First-principles data

orthorhombic ordered YFe2Si1.5Ge0.5 (Amm2, no. 38), (001) biaxial strain, ε = -2.4% by r2SCAN → lattice constant a 5.476 Å, lattice constant b 5.474 Å, lattice constant c 9.751 Å, density 6.341 g/cm³, mean distance to the nearest neighbour 2.386 Å, shortest distance from Si to its first shell of neighbours 2.218 Å
cubic AuNSr3 (Pm-3m, no. 221) by HSE06 → energy of formation -0.5 eV per atom